r²SCAN+rVV10 predicts that RbTlSiS₃ (C2/m, monoclinic) has a net moment of 0.00 μB per atom.